Calculated properties

Compound  Space group  Theory  Magnetic moment [Bohr magnetons per atom]
Ag3PS4  Pmn21  HSE06  0.00
orthorhombic BHMo2  Cmcm  r2SCAN  0.00
Ba3MgGeN4  Pnna  r2SCAN  0.00
hexagonal Al3CaNi2  P6/mmm  r²SCAN+rVV10  0.00
rhombohedral AgCsF6  R-3  r2SCAN  0.00
NaBeSi  P4/nmm  r2SCAN  0.00
cubic LiNi2Ti  Fm-3m  r2SCAN  0.00
triclinic CaHIO4  P1  r²SCAN+rVV10  0.00